compound; symmetry; functional; density of states N(E) averaged over approximately EF ± 0.2 eV [states/eV per atom]; shear modulus (VRH average) [GPa]; E_Hill [GPa]; C11 [GPa]; C12 [GPa]; C13 [GPa]
C3Hf2Ti; P-3m1, trigonal; PBE; 0.146; 177.6; 427.2; 473.0; 119.3; 127.9